Simulation summary

Q: What does GGA-PBEsol give for Pd7AgCuSn3 in Imm2?
A: The density of states within about 0.4 eV of the Fermi level is 0.395 states/eV per atom.